DFT results

* (110) Ir4Co surface (I4/m, #87), 8.4 Å film: DFT-LDA work function 4.9 eV
* (10-10) Sc3NiAl3Si2 surface (P-62m, #189), 11.3 Å film: DFT (PBEsol) work function 3.5 eV
* LaCuIn2, thin (001)-oriented layer, about 11 Å thick (on the ordered crystal's own axes): v2-sregTM work function 4.1 eV
* Ta2Te3, sheet: hybrid DFT (HSE06) work function 4.8 eV
* (100) Ti3Ga surface (Pmmn, #59), 6.9 Å film: hybrid DFT (HSE06) work function 4.4 eV
* Ag2RuBr6, sheet: WC work function 5.9 eV
* (010) Ca3Pt4Si2 surface (C2/m, #12), 4.2 Å film: DFT (PBEsol) work function 3.5 eV
* TaW3, thin (010)-oriented layer, about 9 Å thick ({110} on the underlying cubic axes): DFT (r2SCAN) work function 4.7 eV
* BaPt2In (P63/mmc), (10-10) surface, 4.0 Å film: DFT (PBEsol) work function 2.6 eV
* Pt7Au2 (P-31m), (0001) surface, 13.7 Å film: DFT (r2SCAN) work function 5.8 eV
* (110) WPt4 surface (I4/m, #87), 4.4 Å film: r²SCAN+D3(BJ)-ATM+SOC work function 5.3 eV
* CuP4, thin (010)-oriented layer, about 7 Å thick, with Sb for the outermost P: DFT-LDA work function 4.4 eV